## the reaction Ti(CH3CH(CH3)O)(NH2)* → Ti(CH3CH(CH3)O)(NH)* + H* on N/Ti-terminated TiN(100)
rev-vdW-DF2 results
remark: the barrier may be too low, as DFT didn't follow the whole path
dTS(N-H), breaking bond: 1.45 angstrom
imaginary frequency of the transition state (magnitude, rigid slab): 1215 cm-1
net adsorbate charge at the transition state from Bader analysis: -0.24 e
ZPE correction to Ea,fwd: -0.15 eV